formula; case; functional; remark; result
interstitial H near the SiO2/Si0.75Ge0.25(001) interface, with the Si0.75Ge0.25 strained to Si; 0.4 Å into the amorphous SiO2 from interface 1, bonded to 1 Si at charge +1, bonded to 1 Si at charge -1; HSE06 hybrid DFT; "one site in one model; includes a wider rearrangement of the stack; this method missed its lab check"; "+1/-1 CTL relative to the Si0.75Ge0.25 VBM 0.80 eV; EC − Et (+1/-1, Si0.75Ge0.25) 0.11 eV; thermodynamic transition level ε(+1/-1) relative to the valence band maximum of amorphous SiO2 4.57 eV; energy from the +1/-1 transition level up to the amorphous SiO2 CBM 2.90 eV"
N on Si's site near the interface of HfO2/SiO2 on Si0.75Ge0.25(001) strained to Si; 2.7 Å into the Si0.75Ge0.25 from interface 1, the upper (001) face of Si0.75Ge0.25 against SiO2; TASK; "one site in one model; one charge is only metastable; the same calculation in HSE06 missed its lab check"; +1/0 CTL relative to the Si0.75Ge0.25 VBM -0.60 eV